## Ni5Au7AgIn3 (Amm2, no. 38), arsenic dopant on an indium site (next to 10 Au and 2 Ni), 1 in 6
DFT-PBE results
electronic density of states near the Fermi level (within about 0.4 eV): 0.655 states/eV per atom

## PtSe2, sheet
GFN1-xTB (tight binding) results
remark: doubtful: the average over energy may be far from the value at the Fermi level itself, and can even change the other way
electronic density of states near the Fermi level (within about 0.4 eV): 0.063 states/eV per atom

## Hf2CN (R-3m, no. 166), zirconium dopant on a hafnium site, 1 in 14
AM05 results
electronic density of states near the Fermi level (within about 0.4 eV): 0.222 states/eV per atom

## Ge4Si3C (P3m1), Ga substituting for Ge (site 3 of 4), 1 in 16
DFT (LDA) results
electronic density of states near the Fermi level (within about 0.4 eV): 0.112 states/eV per atom